Computed values

When solid Ni(C12H28NP2Se2)2 (C12H28NP2Se2 has SMILES CC(C)P(=[Se])(N=P([Se-])(C(C)C)C(C)C)C(C)C) (molecular crystal, space group P-1, 2 formula units per primitive cell) is calculated with rev-vdW-DF2, the mean r(Ni–Se) is 2.376 angstrom, the nearest C–C distance between neighbouring molecules is 3.22 angstrom, the minimum intermolecular C–H distance is 2.74 angstrom and the nearest H–H distance between neighbouring molecules is 2.19 angstrom.